Simulation summary

| Compound | Symmetry | Functional | Largest single-site spin moment (m<sub>max</sub>) [μB] |
|---|---|---|---|
| Sr<sub>3</sub>Mo<sub>2</sub>CoO<sub>9</sub> | #63 | r2SCAN | 2.450 |
| AgCoMnO4 | Pnma | PBE+U | 2.700 |